Simulation summary

compound, symmetry, functional, G [GPa], Young's modulus (Y) [GPa], experiment
ordered Hf1.5Zr0.5O3, Cmm2, r²SCAN, 133, 340, -
Hf2BBi, P63/mmc, r2SCAN+rVV10, 64, 163, -
RbZr4N5, R-3m, r²SCAN, 97, 243, -
aluminum diboride (AlB2), P6/mmm, r²SCAN, 126, 311, "Young's modulus 500 GPa (single crystal, platelets, tensile, in platelet plane)"
LaInTi2Sb2O12, P312, r²SCAN, 66, 173, -
manganese(II) hexafluoroarsenate (Mn(AsF6)2), R-3, r2SCAN+U+rVV10, 12, 31, -
Cs3Mo2O8, C2/m, r2SCAN+U, 11, 28, -
TlV3O9, C2/c, r²SCAN, 15, 37, -
Li6MgTe4, Cmcm, r2SCAN+rVV10, 17, 41, -
HfAuIn, F-43m, PBEsol, 58, 151, -
Hf3GeO8, I-42m, r²SCAN, 72, 197, -
SrZnSi, P63/mmc, r²SCAN, 41, 99, -